## tetragonal Os₂Al₃ in I4/mmm, O at a vacancy of Os near Os on Al's site, replacing one 4e Al atom
r²SCAN results
remark: not checked against measurements
formation energy relative to that of off-center O on Al's site, at the 4e Al site: -0.81 eV